DFT results

HISS predicts that O-site vacancy in an amorphous InGaZnO$_4$ model cooled at 270 K/ps (mean over samples) (remark: a learned potential made the glass; not checked against measurements) has a depth of the thermodynamic transition level ε(+2/0) below the CBM, using the most stable site for each charge of 0.17 eV.
HSE06 predicts that Al migration by the vacancy mechanism in cubic Y2O3 in Ia-3 (path: the lowest for long-range travel, on Y's site, paired with a vacancy of Y, charge -3) (remark: not checked against measurements) has a migration barrier of 2.17 eV.